r2SCAN run on TaTiNb₄Mo₆ [Cmmm], 1:1 superlattice finished: formation energy per atom = -0.13 eV/atom
PBEsol+U+SOC run on ordered AmOBr₀.₅Cl₀.₅ [P2₁/m], 2:2 superlattice finished: maximum site-projected spin moment = 5.683 μB, maximum absolute local orbital moment = 2.058 μB
PBEsol run on BaPtInGe₂ [I4mm] finished: density of states within about 0.4 eV of the Fermi energy = 0.346 states/eV per atom, Hill shear modulus = 37.59 GPa, VRH-averaged elastic modulus E = 97.30 GPa, elastic stiffness c11 = 141.7 GPa, elastic stiffness c12 = 43.32 GPa, elastic stiffness c13 = 52.80 GPa
OFR2 run on ordered Mo₃Mg₀.₅Cd₀.₅ [P4̄m2], 2:2 superlattice (remark: doubtful: it includes the strain energy of another functional's geometry) finished: formation energy per atom = 0.30 eV/atom
HSE06 run on BaSb₂ [P2₁/m] finished: computed Eg = 0.00 eV
HISS run on Hf₂Zr₂FeCoNi₂ [Amm2], 2:2 superlattice finished: density of states within about 0.4 eV of the Fermi energy = 0.558 states/eV per atom
SevenNet-l3i5 (machine-learned potential) run on MoPt₂Co [Cmcm] finished: formation energy per atom = -0.28 eV/atom
BLYP run on CrAu5 [Cmmm] finished: magnetization M = 0.71 μB per atom
optB88-vdW run on Sb₂SSe₂, nanosheet, bilayer, one layer rotated by 180°, Se directly above Se finished: valence band maximum below the vacuum level = 5.59 eV
r2SCAN run on MgSnSb2 [I-42d] finished: volume = 34.8 A^3/atom
PBEsol run on TaMoC₂ [P6̄m2], 3:3 superlattice finished: volume = 10.7 A^3/atom
HSE06 run on Pt₆SnPb [Fm3̄m], 1:1 superlattice finished: density of states within about 0.4 eV of the Fermi energy = 0.218 states/eV per atom
r2SCAN run on UNi₄Sn [F4̄3m] (remark: doubtful: it includes the strain energy of another functional's geometry) finished: formation energy per atom = -0.17 eV/atom
r2SCAN run on Ti₃Ta [Pmmn] finished: volumetric mass density = 7.726 g/cc, nearest-neighbor distance averaged over all atoms = 2.771 Å, lattice parameter a = 4.717 Å, length of lattice vector b = 5.631 Å, c lattice constant = 5.252 Å, mean bond length at the Ta site for 12-fold coordination = 2.921 Å
vdW-DF-C09 run on chalcopyrite cadmium silicon diarsenide finished: computed Eg = 0.66 eV [expt.: band gap = 1.6 eV (chalcopyrite, 298 K)]
PET-MAD-S 1.6 (machine-learned potential) run on ordered CuAl₀.₅Ga₀.₅Te₂ [Pc], 2:2 superlattice finished: volume = 27.4 A^3/atom
r2SCAN run on Zr₆CdIn [Pm3̄], 1:1 superlattice (remark: doubtful: the average over energy may be far from the value at the Fermi level itself, and can even change the other way) finished: density of states within about 0.4 eV of the Fermi energy = 0.884 states/eV per atom
PET-OMat-S+D3(BJ) (machine-learned potential) run on TlAlPSb [Pmm2] finished: volume = 28.1 A^3/atom
HSE06 run on Pt2B [P4/mmm] finished: density of states within about 0.4 eV of the Fermi energy = 0.225 states/eV per atom
HSE06 run on full-Heusler Fe2TiGe [Fm-3m] finished: formation energy per atom = -0.09 eV/atom
HSE06 run on AgCu2I2Br2 [Cmm2], 1 + 1 superlattice (remark: doubtful: it includes the strain energy of another functional's geometry) finished: formation energy per atom = -0.41 eV/atom
r2SCAN run on ordered Hf₀.₅Ti₀.₅W₂N [P2₁/m], 2:2 superlattice finished: volumetric mass density = 15.33 g/cc, nearest-neighbor distance averaged over all atoms = 2.282 Å, lattice parameter a = 6.274 Å, length of lattice vector b = 3.140 Å, c lattice constant = 10.88 Å, interaxial angle β in the conventional cell = 90.09 deg
r2SCAN run on Mg₄CoCu₃ [P4/mmm] finished: computed Eg = 0.00 eV
PET-OMat-S (machine-learned potential) run on Cr₂TiTe₂Se₂ [Cm], 1:1 superlattice finished: θD^el = 268.4 K